r2SCAN+rVV10 run on tetragonal Ca1 Cu1 O2 (space group P4/mmm), nickel on the copper site (Ni_Cu), 1 in 8 (remark: doubtful: the cells may be in different spin or electronic states, so their differences needn't come from the stated change) finished: substitution energy = -0.5 eV